## Tl4BaS7 (space group Pmn21)
r2SCAN+rVV10 results
net spin moment: 0.00 μB/atom

## La$_{3}$Si$_{6}$N$_{11}$ (space group P4bm)
r²SCAN results
net spin moment: 0.00 μB/atom